Simulation summary

TaLiO₂ (space group #194) by DFT (r2SCAN) → hydrogenic acceptor level depth E_A − E_V 65.9 meV, effective Bohr radius of a hydrogenic acceptor 8.1 Å, static dielectric constant for point-charge screening 13.6
HgS2 (space group Pa-3) by hybrid DFT (HSE06) → calculated minimum direct band gap 0.81 eV, calculated band gap with SOC 0.64 eV, crystal density 6.61 g cm⁻³, decomposition energy ΔE_d (compound minus competing phases) 162 meV atom⁻¹
Mo₂Ge₂C (space group #194) by DFT (r2SCAN) → crystal density 7.88 g cm⁻³, decomposition energy ΔE_d (compound minus competing phases) 143 meV atom⁻¹, atomisation energy per atom 5.33 eV atom⁻¹, density of states at the Fermi level 0.43 per eV per atom
IrNaB (space group #69) by DFT (r2SCAN) → crystal density 8.53 g cm⁻³, decomposition energy ΔE_d (compound minus competing phases) 44 meV atom⁻¹, density of states at the Fermi level 0.32 per eV per atom